Calculated properties

According to rev-vdW-DF2, adsorbed atomic H on Al/Co-terminated, (110)-oriented CoAl predosed with Cl to a coverage of 6.6 × 10¹⁴ atoms/cm² (surface cell area 0.91 nm²) has a shortest H-Co distance (adsorbate H, surface Co) of 1.66 angstrom and a shortest H-Al distance (adsorbate H, surface Al) of 1.82 angstrom.